Computed values

HSE06 ΔSCF on r2SCAN geometries predicts that an In atom (neighbours O at 2.12, 2.12, 2.19 and 2.20 Å; H at 1.81 Å; nearest metal Zn at 3.21 Å; 1.81 Å from the defect) at an O vacancy holding two H (charge 0; as two H on metals; the missing O was bonded to 3 Ga; nearest metals Ga at 1.6 Å, Ga at 2.1 Å, Ga at 2.8 Å, Ga at 2.9 Å and Zn at 3.3 Å) in a-InGaZnO₄ obtained at a quenching rate of 3 K ps⁻¹ (remark: not checked against measurements; a learned potential made the glass; includes a lasting rearrangement of the glass) has a core-level In 3d binding-energy shift (relative to its element's mean in the defect-free film) of -0.18 eV.